* CH3CH2OH(ads) → CH2CH2OH(ads) + H(ads) on Ir(111) at a CH2CHCH2 precoverage of 2.9 nm⁻², 1.03 nm² surface supercell: r²SCAN+rVV10//rev-vdW-DF2 (remark: the same calculation in rev-vdW-DF2 missed its lab check on clean surfaces' barriers; any barrier to entering the layer is left out) apparent activation energy relative to the gas-phase reactant 0.08 eV
* Si-Si cleavage by OH⁻(aq) in silicon modeled as the SiH3-SiH3 cluster, explicit solvation by 4 further H2O, 1 mol dm⁻³ etchant, by an associative mechanism: PBE0-D3(BJ)/SMD//B3LYP-D4 (remark: this method missed its lab check) free energy of the pre-reaction complex with respect to the isolated reactants at 25 °C 29.1 kJ/mol, G_rel of the 1st TS (forming Si–O bond, 25 °C, zero at separated reactants) 45.8 kJ/mol, free-energy difference at 25 °C (first intermediate, an adduct, minus separated reactants) 36.7 kJ/mol, Gibbs free energy ΔG at 25 °C of the second transition state, in which the Si–Si bond breaks, referenced to infinitely separated reactants 49.5 kJ/mol, ΔG(separated reactants → Int2) at 25 °C, with the bond cleaved and a new substituent on the central atom 32.9 kJ/mol, ΔG(separated reactants → H-transfer TS3) at 25 °C 30.2 kJ/mol
* rhombohedral BaTiO3 (space group R3m), Ag on Ti's site: DD-RSH-CAM dNN(Ag–O) at q = -3 2.28 Å, off-center displacement of Ag (charge state -3) 0.10 Å
* sp²-bonded a-BN with one extra Mo atom, averaged over cells with only the lowest-energy site of each counted: r2SCAN (remark: not checked against measurements; the glass is a bond-switching model; the guest binds to a flaw of the glass in some cells; inside a band) (+3/+2) CTL above the VBM -1.15 eV
* hydroxylated α-quartz SiO2(0001) (9.7 geminal silanols/nm²), etch step (*O)SiF3 + ClF3(g) → *OClF2 + SiF4(g) (ClF3 breaking the last Si-O back bond; once the site has reacted with 1 HF), 1.44 nm² supercell: rev-vdW-DF2//r²SCAN+rVV10 (remark: not checked against measurements) reactant adsorption energy (negative if bound) -0.48 eV, E(separated products) − E(separated reactants) 0.16 eV, energy of the separated products relative to the separated reactants for the best site found -0.38 eV, energy of reaction from infinitely separated reactants to surface-bound products prior to desorption -0.13 eV
* N substituting for O at the 180° domain wall on (010) in ferroelectric orthorhombic (Pca2_1) ZrO2, tetragonal motif maintained across the boundary, polar layers not offset, defect with charge -1 at (0.25, 0.75, 0.25) in the paraelectric parent cell, O site in 3-fold coordination, 54 Å² of boundary per defect, boundary motion via O ions shifting inside their own cation tetrahedra: LDA on r²SCAN+rVV10 geometries (remark: not checked against measurements; the wall slides freely from some places; uncorrected for its images' field, which can attract the wall) highest overall energy barrier for domain-wall motion past the defect in the easier direction 0.587 eV, highest overall energy barrier for domain-wall motion past the defect in the harder direction 0.593 eV
* amorphous In-Ga-Zn oxide (In:Ga:Zn = 5:1:6), O atom (bonded to 3 In and 1 Zn; 3.66 Å from the defect) at an O vacancy (charge 0; the missing O was bonded to 1 In, 1 Ga and 2 Zn; nearest metals Ga at 1.4 Å, Zn at 1.6 Å, Zn at 1.7 Å, In at 2.7 Å and Zn at 3.3 Å): r2SCAN (remark: such values missed their lab check; a learned potential made the glass) nuclear quadrupole coupling constant C_Q of ¹⁷O -1.94 MHz, electric field gradient asymmetry parameter 0.56
* Al3Ir (space group P63/mmc), freestanding nanowire (growth direction [2-1-10], diameter 1.6 nm), periodic Al42Ir14 cell of 56 atoms, current parallel to the wire, at 300 K: PBEsol + non-self-consistent spin-orbit coupling on rescaled r²SCAN geometries (remark: not checked against measurements; partly reconstructed from the ideal cut; a slightly lower magnetic state may exist) G_ball (ΔEF = -0.2 eV) 8.57 G₀, G_ball (ΔEF = -0.1 eV) 7.30 G₀, G_ball (ΔEF = +0.1 eV) 7.69 G₀, G_ball (ΔEF = +0.2 eV) 8.88 G₀
* amorphous In-Ga-Zn-O (In:Ga:Zn = 10:1:1), O atom (neighbours In at 2.11 Å (which has 5 O), In at 2.20 Å (5 O), In at 2.21 Å (5 O), In at 2.30 Å (4 O); 2.7 Å from the defect) at an O vacancy (charge 0; the missing O was bonded to 4 In; nearest metals In at 1.5 Å, In at 1.9 Å, In at 2.4 Å, In at 2.6 Å and In at 3.7 Å): HSE06 on r²SCAN geometries (remark: such values missed their lab check; a learned potential made the glass; includes a lasting rearrangement of the glass) nuclear quadrupole coupling constant C_Q of ¹⁷O 3.49 MHz, electric field gradient asymmetry parameter 0.56
* As substituting for Al near the interface of Al2O3 with the cation-terminated In0.5Ga0.5As(001) surface, 3.2 Å into the amorphous Al2O3 from interface 1, the upper cation-terminated (001) face of In0.5Ga0.5As against Al2O3, at a site bonded to 4 O: TASK (remark: one site in one model; one charge is only metastable; the same calculation in HSE06 missed its lab check) thermodynamic charge transition level ε(+2/+1) referenced to the In0.5Ga0.5As valence band maximum 1.00 eV
* bulk MnCl2 (space group R-3m), etch reaction MnCl2(s) + SMe2(g) → MnCl2(SMe2)(g): ωB97M-V//r²SCAN+rVV10 (remark: only r2SCAN+rVV10 has a lab check's verdict) net reaction energy per atom removed 1.53 eV
* cyclo[CH(SiCl3)CHCHCHCH]* → cyclo[CH(SiCl2)CHCHCHCH]* + Cl* on the Si/Ti-terminated C54-TiSi2(131) surface (axes a < b < c): harmonic transition-state theory on RPBE//rev-vdW-DF2 log10 k_fwd (s⁻¹) at 200 °C 5.1, log10 k_fwd (s⁻¹) at 300 °C 6.4, log10 k_fwd (s⁻¹) at 400 °C 7.2, log10 of the site-normalized backward rate constant in s⁻¹ at unit coverages, 300 °C -9.3, reactive sticking coefficient at 300 °C (log10) -11.0